Crystal; Symmetry; System; Theory; Result
cobalt tin silicide CoSnSi; P2_1/m; -; PBEsol; "lowest optical phonon at the zone centre (negative if imaginary) 96.57 cm⁻¹; electron-phonon coupling constant λ 0.352; electrons' mean free path at 300 K 7.095 nm"
Mg2PN3; Cmc2_1; -1% biaxial strain in the (100) plane; r2SCAN; "lowest optical phonon at the zone centre (negative if imaginary) 249.2 cm⁻¹; mean lattice thermal conductivity at 300 K 28.28 W/(m K); mean lattice thermal conductivity at 300 K with a single isotope of each element 29.02 W/(m K)"
L12 Mn3Pt; Pm-3m; +1.2% uniaxial strain along [110]; HSE06; lowest optical phonon at the zone centre (negative if imaginary) 112.2 cm⁻¹
MgCu2GeSeTe3; Cm; -; r2SCAN; lowest optical phonon at the zone centre (negative if imaginary) 51.52 cm⁻¹